Simulation summary

One Xe atom in TiSi2O6 (amorphous) (at one cell's bottleneck, in a ring of 4 Ti, 4 Si and 8 O atoms, centred 1.49 Å from the nearest atom of the undisturbed glass, closest contact Xe to O 2.76 Å) was studied in rev-vdW-DF2 on r2SCAN+rVV10 geometries (remark: not checked against measurements; a learned potential made the glass; bonds of the glass change), where its activation energy of permeability (peak of the lowest-barrier path across the glass, gas-phase reference) equals 2.97 eV. One H2 molecule in Na2Si2O5 (amorphous) (at one cell's bottleneck, in a ring of 3 Na, 3 Si and 6 O atoms, centred 0.63 Å from the nearest atom of the undisturbed glass, closest contact H to O 1.94 Å) was studied in rev-vdW-DF2 on r2SCAN+rVV10 geometries (remark: not checked against measurements; a learned potential made the glass; bonds of the glass change; the top is approximate, as no saddle converged), where its activation energy of permeability (peak of the lowest-barrier path across the glass, gas-phase reference) equals 0.89 eV and its diffusion barrier (highest point on the lowest-barrier path through the glass, relative to the lowest-energy site) equals 0.97 eV. One Xe atom in amorphous SiBCN with 8 at.% H (Si28B24N54C8H10 model) (at one cell's bottleneck, in a ring of 5 Si, 2 B, 2 C and 5 N atoms, centred 1.78 Å from the nearest atom of the undisturbed glass, closest contact Xe to B 2.46 Å) was studied in PBE0-D3(BJ) on r2SCAN+rVV10 geometries (remark: not checked against measurements; the glass is a bond-switching model), where its activation energy of permeability (peak of the lowest-barrier path across the glass, gas-phase reference) equals 2.70 eV and its diffusion barrier (highest point on the lowest-barrier path through the glass, relative to the lowest-energy site) equals 3.28 eV. One Kr atom in GeS2 (amorphous) (at one cell's bottleneck, centred 1.85 Å from the nearest atom of the undisturbed glass, closest contact Kr to S 3.29 Å) was studied in r2SCAN on r2SCAN+rVV10 geometries (remark: not checked against measurements; a learned potential made the glass), where its activation energy of permeability (peak of the lowest-barrier path across the glass, gas-phase reference) equals 0.95 eV and its diffusion barrier (highest point on the lowest-barrier path through the glass, relative to the lowest-energy site) equals 0.76 eV. Within PBE0-D3(BJ) on r2SCAN+rVV10 geometries, one triplet O2 molecule in amorphous Sc2O3 (at one cell's bottleneck, centred 1.57 Å from the nearest atom of the undisturbed glass, closest contact O to Sc 2.22 Å) (remark: not checked against measurements; a learned potential made the glass; bonds of the glass change; the search can miss sites where the gas takes an electron or reacts; for the intact gas, which may also react with the glass; what the saddle joins is unconfirmed; the gas is partly an ion, which semilocal DFT favours; some of the gas's spin passes to the glass; a lower path may be missing; the top is approximate, as no saddle converged) is found to have an activation energy of permeability (peak of the lowest-barrier path across the glass, gas-phase reference) of 4.23 eV and a diffusion barrier (highest point on the lowest-barrier path through the glass, relative to the lowest-energy site) of 2.08 eV. Within r2SCAN+rVV10, one NH3 molecule in Si4O5N2 (amorphous) (at one cell's bottleneck, in a ring of 7 Si, 3 N and 4 O atoms, centred 1.95 Å from the nearest atom of the undisturbed glass, closest contact H to O 2.32 Å) (remark: not checked against measurements; a learned potential made the glass) is found to have an activation energy of permeability (peak of the lowest-barrier path across the glass, gas-phase reference) of 0.57 eV, a diffusion barrier (highest point on the lowest-barrier path through the glass, relative to the lowest-energy site) of 2.58 eV and a ΔZPE (permeation barrier) of 0.11 eV. Within r2SCAN+rVV10, one triplet O2 molecule in GeSe2 (amorphous) (at one cell's bottleneck, centred 2.12 Å from the nearest atom of the undisturbed glass, closest contact O to Se 2.76 Å) (remark: not checked against measurements; a learned potential made the glass; the search can miss sites where the gas takes an electron or reacts; the top is approximate, as no saddle converged) is found to have an activation energy of permeability (peak of the lowest-barrier path across the glass, gas-phase reference) of 0.61 eV, a diffusion barrier (highest point on the lowest-barrier path through the glass, relative to the lowest-energy site) of 0.83 eV and a ΔZPE (permeation barrier) of 0.03 eV. One H2 molecule in HfAl2O5 (amorphous) (at one cell's bottleneck, in a ring of 4 Al, 2 Hf and 6 O atoms, centred 1.5 Å from the nearest atom of the undisturbed glass, closest contact H to O 2.08 Å) was studied in r2SCAN+rVV10 (remark: not checked against measurements; a learned potential made the glass; for the intact gas, which may also react with the glass), where its activation energy of permeability (peak of the lowest-barrier path across the glass, gas-phase reference) equals 1.40 eV, its diffusion barrier (highest point on the lowest-barrier path through the glass, relative to the lowest-energy site) equals 0.86 eV and its ΔZPE (permeation barrier) equals 0.16 eV. Within r2SCAN+rVV10, one Xe atom in amorphous hydrogenated silicon with 10 at.% hydrogen content (simulated as H12Si108) (remark: not checked against measurements; a learned potential made the glass; in some cells what the saddle joins is unconfirmed, or the barrier is only a lower bound for its path, or another electronic state may be lower, or a lower path may be missing, or one of the path's saddles is unconfirmed, so the barrier may be too low) is found to have an energy barrier for permeation from the gas phase to the highest saddle point on the most favourable path through the glass, median across 5 simulation cells of 6.20 eV, a ZPE-corrected permeation barrier (highest point on the lowest-barrier path through the glass, relative to the free gas, median of 5 cells) of 6.22 eV, a median diffusion activation energy ED (5 cells, maximum along the most favourable pathway through the glass, measured from the most stable site) of 5.92 eV and a ZPE-corrected Ea for diffusion (energy maximum on the lowest-barrier route through the amorphous solid, relative to the deepest site, median of 5 cells) of 5.92 eV. Within rev-vdW-DF2 on r2SCAN+rVV10 geometries, one triplet O2 molecule in Al2O3 (amorphous) (at one cell's bottleneck, centred 1.2 Å from the nearest atom of the undisturbed glass, closest contact O to Al 2.02 Å) (remark: not checked against measurements; a learned potential made the glass; bonds of the glass change; the search can miss sites where the gas takes an electron or reacts; for the intact gas, which may also react with the glass; what the saddle joins is unconfirmed; the barrier is only a lower bound for its path; the gas is partly an ion, which semilocal DFT favours; some of the gas's spin passes to the glass; a lower path may be missing) is found to have an activation energy of permeability (peak of the lowest-barrier path across the glass, gas-phase reference) of 4.03 eV and a diffusion barrier (highest point on the lowest-barrier path through the glass, relative to the lowest-energy site) of 2.97 eV. Within rev-vdW-DF2 on r2SCAN+rVV10 geometries, one CO2 molecule in As2Se3 (amorphous) (at one cell's bottleneck, centred 2.23 Å from the nearest atom of the undisturbed glass, closest contact C to As 2.92 Å) (remark: not checked against measurements; a learned potential made the glass; a lower path may be missing) is found to have an activation energy of permeability (peak of the lowest-barrier path across the glass, gas-phase reference) of 0.85 eV and a diffusion barrier (highest point on the lowest-barrier path through the glass, relative to the lowest-energy site) of 0.95 eV. One triplet O2 molecule in Ta2O5 (amorphous) (at one cell's bottleneck, in a ring of 6 Ta and 6 O atoms, centred 1.22 Å from the nearest atom of the undisturbed glass, closest contact O to O 2.34 Å) was studied in rev-vdW-DF2 on r2SCAN+rVV10 geometries (remark: not checked against measurements; a learned potential made the glass; bonds of the glass change; the search can miss sites where the gas takes an electron or reacts), where its activation energy of permeability (peak of the lowest-barrier path across the glass, gas-phase reference) equals 2.51 eV and its diffusion barrier (highest point on the lowest-barrier path through the glass, relative to the lowest-energy site) equals 2.80 eV. One Ar atom in InGaZnO4 (amorphous) (at one cell's bottleneck, centred 1.95 Å from the nearest atom of the undisturbed glass, closest contact Ar to O 2.51 Å) was studied in r2SCAN on r2SCAN+rVV10 geometries (remark: not checked against measurements; a learned potential made the glass; bonds of the glass change; the gas only turns or shifts at the saddle; the barrier is only a lower bound for its path; a lower path may be missing; the top is approximate, as no saddle converged), where its activation energy of permeability (peak of the lowest-barrier path across the glass, gas-phase reference) equals 4.01 eV and its diffusion barrier (highest point on the lowest-barrier path through the glass, relative to the lowest-energy site) equals 2.36 eV. Within rev-vdW-DF2 on r2SCAN+rVV10 geometries, one N2 molecule in MgSiO3 (amorphous) (at one cell's bottleneck, centred 1.22 Å from the nearest atom of the undisturbed glass, closest contact N to Mg 2.15 Å) (remark: not checked against measurements; a learned potential made the glass; bonds of the glass change; counted from a lower form of the glass) is found to have an activation energy of permeability (peak of the lowest-barrier path across the glass, gas-phase reference) of 3.00 eV and a diffusion barrier (highest point on the lowest-barrier path through the glass, relative to the lowest-energy site) of 3.17 eV. One N2 molecule in Ga2O3 (amorphous) was studied in PBE0-D3(BJ) on r2SCAN+rVV10 geometries (remark: not checked against measurements; a learned potential made the glass; for the intact gas, which may also react with the glass; in some cells one of the path's saddles is unconfirmed, so the barrier may be too low, or a lower path may be missing, or the barrier is only a lower bound for its path), where its energy barrier for permeation from the gas phase to the highest saddle point on the most favourable path through the glass, median across 5 simulation cells equals 4.47 eV and its median diffusion activation energy ED (5 cells, maximum along the most favourable pathway through the glass, measured from the most stable site) equals 3.73 eV. Within rev-vdW-DF2 on r2SCAN+rVV10 geometries, one Cl2 molecule in SiO2 (amorphous, Si:OH = 6:1, model formula Si36O75H6) (at one cell's bottleneck, in a ring of 8 Si and 8 O atoms, centred 0.69 Å from the nearest atom of the undisturbed glass, closest contact Cl to H 2.17 Å) (remark: not checked against measurements; the glass is a bond-switching model; a lower path may be missing) is found to have an activation energy of permeability (peak of the lowest-barrier path across the glass, gas-phase reference) of 2.21 eV and a diffusion barrier (highest point on the lowest-barrier path through the glass, relative to the lowest-energy site) of 2.70 eV.